Mn2Pd4InSb (space group #166) by r²SCAN -> ΔH_f -0.5 eV per atom
Ca4CoNi3Ga8 (space group Cm) by SevenNet-l3i5 (machine-learned potential) -> ΔH_f -0.5 eV per atom